{"compound": "RuI2 adsorbed on Ru/Si-terminated CsCl-type RuSi(110)", "method": "rev-vdW-DF2", "d_min(Ru–Si), adsorbate Ru to surface Si [angstrom]": 2.29, "shortest bond between an Ru atom of the adsorbate and an Ru atom of the surface [angstrom]": 2.84, "d_min(I–Ru), adsorbate I to surface Ru [angstrom]": 2.77, "ruthenium–iodine bond length in the adsorbate [angstrom]": 2.60}